Ca₉Sb₂Si₃ (space group I4̄m2) / r2SCAN / density ρ 2.41 g/cm³ / decomposition energy ΔEd (compound minus competing phases) 82 meV/atom / cohesion energy 3.42 eV per atom
Cl₆CoNa₃ (space group R3̄) / r²SCAN+U / volume 24.1 Å³ per atom
CK₂O₃ (space group P6₃/mmc) / PBE / density ρ 2.22 g/cm³ / decomposition energy ΔEd (compound minus competing phases) 7 meV/atom / cohesion energy 4.93 eV per atom [expt.: CK2O3 (monoclinic, P21/c): density = 2.428 g/cm³ (292 K)]
Ba₂HfS₄ (space group I4/mmm) / r2SCAN / magnetic moment 0.00 Bohr magnetons per atom